First-principles data

[r2SCAN+rVV10] Ba2Nb2O7 (Imma), (110) surface (remark: may be polar): surface energy = 1.03 J/m^2
[r2SCAN] Bi2Ge2S5 (Pnma), (301) surface: surface energy = 0.18 J/m^2
[r2SCAN+rVV10] CaSnTe2 (I41/amd), (101) surface: surface energy = 0.50 J/m^2
[r2SCAN] LiTi₄S₈ (F4̄3m), (100) face: surface energy = 0.33 J/m^2
[r2SCAN+U+rVV10] Mn(H₂PO₃)(H₂PO₂) (Cc), (201̄) face: surface energy = 0.26 J/m^2
[r2SCAN+rVV10] CsSnCl₃ (Pnma), (120) face: surface energy = 0.19 J/m^2
[r2SCAN+rVV10] SnS₂ (I4̄2d), (110) face: surface energy = 0.48 J/m^2
[r2SCAN] Ba₂Sr₂CuAsS₃ (P6₃/mmc), (112̄8) face: surface energy = 0.76 J/m^2
[r2SCAN] La₁₆TbIr₁₅O₄₈ (P1), (001) face (remark: perhaps lowered by a distortion): surface energy = 1.37 J/m^2
[r2SCAN+rVV10] Zn₃BeTe₄ (Pmn2₁), (110) face: surface energy = 0.43 J/m^2
[r2SCAN] Rh₃Zn₄ (R3̄), (101̄0) face: surface energy = 1.84 J/m^2
[r2SCAN] MgMo₂O₇ (P2₁/c), (112̄) face: surface energy = 0.34 J/m^2